DFT results

r2SCAN+rVV10 run on IrLa₃Ni₂Sn₃ (10-10) surface (space group P-62m), d_slab = 19.2 Å finished: work function φ = 2.74 eV
PET-OMAD-S (machine-learned potential) run on Mo₈Ti (space group I4/mmm), neutral Mo monovacancy (next to 6 Mo and 2 Ti), supercell of 27 atoms, under titanium-rich conditions finished: defect formation enthalpy ΔHf = 3.19 eV
r²SCAN run on GaIn₃N₆Sc₂ (space group P3m1), neutral Ga-on-Sc antisite (site 1 of 2), 36-atom host supercell, chemical potentials taken from the elemental phases finished: defect formation enthalpy ΔHf = 4.30 eV
r2SCAN+D3(BJ)+SOC run on CSb₂Ti₆ (111) surface (space group Fm-3m), d_slab = 4.8 Å finished: density of states N(E) averaged over approximately EF ± 0.2 eV = 1.126 states/eV per atom
HSE06 run on Ga₅Mg (space group C2/m) finished: density of states N(E) averaged over approximately EF ± 0.4 eV = 0.326 states/eV per atom
r2SCAN+rVV10 run on Heusler Co₂GeMn, Cu atom occupying a Ge lattice site, 1 in every 8 substituted finished: substitution energy E_sub = 2.06 eV
PBEsol run on AlC₂Ta₂Zr (space group P6₃/mmc), neutral O at an interstitial site, supercell size: 48 atoms (remark: doubtful: the average over energy may be far from the value at the Fermi level itself, and can even change the other way) finished: density of states N(E) averaged over approximately EF ± 0.4 eV = 0.281 states/eV per atom
PBEsol run on Cu₂GaLa₂ (101) surface (space group P4/mbm), d_slab = 3.5 Å finished: work function φ = 2.68 eV
r²SCAN run on Al₂IrO₆ (space group P4₂/mnm), Hg atom occupying an Al lattice site, 1 in every 8 substituted (remark: doubtful) finished: substitution energy E_sub = 9.39 eV
r2SCAN+D4 run on RbLiZnO2 (space group C2/m) finished: atomic volume = 13.5 Å³/atom
MACE-MPA-0 (machine-learned potential) run on Co3CuAl4 (space group P4/mmm), (110) surface, 10.0 Å film finished: surface formation energy = 1.78 J m⁻²
PBEsol run on Co₂La₂Mg₃ (100) surface (space group C2/m), d_slab = 9.9 Å finished: density of states N(E) averaged over approximately EF ± 0.2 eV = 0.845 states/eV per atom, near-EF spin polarization = 5.16 %, maximum site-projected spin moment = 0.160 μB
HSE06 run on Cs2SeCl6 (space group Fm-3m), (110) surface, 3.6 Å film finished: average nearest-neighbour interatomic distance = 2.647 angstrom, vertical distance between the film's topmost and bottommost nuclei = 3.398 angstrom, minimum nearest-neighbour distance = 2.409 angstrom
PBEsol run on ordered MgAl₁.₅Ga₀.₅O₄ (space group R-3m) finished: Hill shear modulus = 93.46 GPa, E_Hill = 240.6 GPa, highest Γ-point phonon frequency of the simulation cell = 727.6 cm⁻¹, formation energy referenced to the Fd-3m phases of MgAl₂O₄ and MgGa₂O₄ = 5.338 meV per atom, Poisson's ratio (Voigt–Reuss–Hill average) = 0.287, longitudinal sound speed in the polycrystalline material = 8.863 km s⁻¹
OFR2 run on InGaSTe (space group P-3m1), sheet, 3 layers (remark: doubtful) finished: EA = 4.94 eV
HISS run on FeO₃Sr₂ (001) surface (space group Immm), d_slab = 12.4 Å finished: IP = 2.84 eV